Simulation summary

## Mn5Si3-type Y$_5$Si$_3$, Pb at the Y position (Pb$_{\mathrm{Y}}$) (8-fold site), 1 in every 30 substituted
hybrid DFT (HSE06) results
substitutional energy: 1.89 eV

## TiHf$_2$NbO$_8$ in Cmm2, neutral Nb on the Hf site (Nb$_{\mathrm{Hf}}$) (site 1 of 2), 24-atom simulation cell
DFT (r2SCAN) results
mean density of states in a window of roughly ±0.4 eV centred on E$_F$: 0.250 states/eV per atom
spin polarization near the Fermi level: 44.00 %
cell spin magnetic moment: 1 μB
maximum local spin moment: 0.406 μB

## wurtzite MgSe in P63mc
evGW0@r2SCAN results
calculated largest energy gap near the Fermi level: 4.503 eV
calculated E$_{gap}$ (HOMO-LUMO): 4.503 eV
observed: MgSe (zincblende, F-43m): band gap = 4.0 eV

## Zr$_2$Fe$_2$In in P4/mbm
HSE12s results
mean density of states in a window of roughly ±0.4 eV centred on E$_F$: 0.417 states/eV per atom
spin polarization near the Fermi level: 1.17 %
maximum local spin moment: 3.376 μB

## ZrAgAl in I4mm
DFT (PBEsol) results
calculated band gap E$_g$: 0.00 eV

## Pd8AuSn2 in Immm
SG4 results
remark: doubtful: it includes the strain energy of another functional's geometry
E$_{form}$: -0.37 eV atom⁻¹

## ScAlO$_3$ perovskite in Pnma, Mn at the Sc position (Mn$_{\mathrm{Sc}}$), 1 in every 8 substituted
HLE16 results
cell spin magnetic moment: 4 μB
maximum local spin moment: 4.202 μB

## Sb$_2$S$_3$, neutral vacant S site (Va$_{\mathrm{S}}$) (3-fold site) in a sheet, 30-atom simulation cell
DFT (PBEsol) results
EA: 4.23 eV

## (101) Sc$_2$Cu$_2$Bi surface in P4/mbm, 6.7 Å thick
DFT (r2SCAN) results
average nearest-neighbor distance: 2.540 Å
distance between the top and bottom atomic planes of the slab: 5.588 Å
shortest interatomic distance: 2.377 Å

## TiMnCu$_4$Ga$_2$ in P4/mmm
DFT (r2SCAN) results
mean density of states in a window of roughly ±0.4 eV centred on E$_F$: 0.337 states/eV per atom
spin polarization near the Fermi level: 9.62 %
maximum local spin moment: 3.954 μB

## SrAg$_2$SnS$_3$Se in P1, neutral vacant Ag site (Va$_{\mathrm{Ag}}$) (site 2 of 2), 32-atom simulation cell, with respect to the elemental phases
SevenNet-l3i5 (machine-learned potential) results
formation energy E$_f$: 0.15 eV

## YScIn2N4 in P21/m, neutral Sc-on-Y antisite, 32-atom cell
hybrid DFT (HSE06) results
calculated largest energy gap near the Fermi level: 2.160 eV
calculated E$_{gap}$ (HOMO-LUMO): 2.160 eV